PET-MAD-S 1.6+D3(BJ) (machine-learned potential) gives InB5N5P (space group Cm) a wavenumber of the lowest-lying optical phonon at the Brillouin zone centre (negative if imaginary) of 34.95 1/cm. SevenNet-0 (machine-learned potential) gives LiScTe2 (space group R3m, no. 160) a wavenumber of the lowest-lying optical phonon at the Brillouin zone centre (negative if imaginary) of 40.97 1/cm. SevenNet-l3i5 (machine-learned potential) predicts that Pb2TiSnO6 (space group Pmm2, no. 25) has a wavenumber of the lowest-lying optical phonon at the Brillouin zone centre (negative if imaginary) of -64.93 1/cm. SevenNet-l3i5 (machine-learned potential) gives MgZrRuZn (space group F-43m, no. 216) a wavenumber of the lowest-lying optical phonon at the Brillouin zone centre (negative if imaginary) of 89.63 1/cm. PBE predicts that MgZnSSe (space group Pmm2, no. 25) (uniaxial strain ε = -1% along [001]) has a wavenumber of the lowest-lying optical phonon at the Brillouin zone centre (negative if imaginary) of 82.56 1/cm and an average ε∞ of 5.358. LDA gives a 2D slab of GaS (under an in-plane biaxial strain of +1.2%) a wavenumber of the lowest-lying optical phonon at the Brillouin zone centre (negative if imaginary) of 68.84 1/cm. LDA predicts that InGaPSb (space group Pmm2, no. 25) (+1% biaxial strain parallel to (001)) has a wavenumber of the lowest-lying optical phonon at the Brillouin zone centre (negative if imaginary) of 52.22 1/cm. GFN1-xTB (tight binding) predicts that 4H-Cu (space group P63/mmc) has a wavenumber of the lowest-lying optical phonon at the Brillouin zone centre (negative if imaginary) of 48.51 1/cm. AM05 predicts that GaBN2 (space group P3m1, no. 156) has a wavenumber of the lowest-lying optical phonon at the Brillouin zone centre (negative if imaginary) of 259.3 1/cm. SevenNet-l3i5 (machine-learned potential) gives Al4P2AsSb (space group Pmm2, no. 25) a wavenumber of the lowest-lying optical phonon at the Brillouin zone centre (negative if imaginary) of 75.92 1/cm. PET-OMat-S (machine-learned potential) gives ZrMo3Fe3Sn6 (space group Cmm2, no. 35) a wavenumber of the lowest-lying optical phonon at the Brillouin zone centre (negative if imaginary) of 54.16 1/cm. r2SCAN predicts that Cs2AgBiCl6 double perovskite has a wavenumber of the lowest-lying optical phonon at the Brillouin zone centre (negative if imaginary) of 14.60 1/cm. MACE-MPA-0 (machine-learned potential) predicts that Ca2FeO2Cl2 (space group I4/mmm, no. 139) has a wavenumber of the lowest-lying optical phonon at the Brillouin zone centre (negative if imaginary) of 73.96 1/cm. RPBE predicts that CdHgTe2 (space group P-4m2, no. 115) has a wavenumber of the lowest-lying optical phonon at the Brillouin zone centre (negative if imaginary) of 25.69 1/cm. MACE-MPA-0+D3(BJ) (machine-learned potential) predicts that CsLiNb2O6 (space group R3, no. 146) has a wavenumber of the lowest-lying optical phonon at the Brillouin zone centre (negative if imaginary) of 54.20 1/cm. r2SCAN gives TiAu2 (space group I4/mmm) (+1.6% biaxial strain in the (001) plane) a wavenumber of the lowest-lying optical phonon at the Brillouin zone centre (negative if imaginary) of 110.5 1/cm.